Simulation summary

Task: estimate the LDA result for orthorhombic Sc$_{2}$InN$_{3}$ (001) (space group Immm) (14.4 Å thick film).
Answer: electron affinity 3.78 eV

Q: What does PBEsol give for monoclinic Ir$_{2}$SbAsS$_{2}$ (001) (space group P2$_{1}$) (5.9 Å thick film)?
A: The electron affinity is 4.52 eV.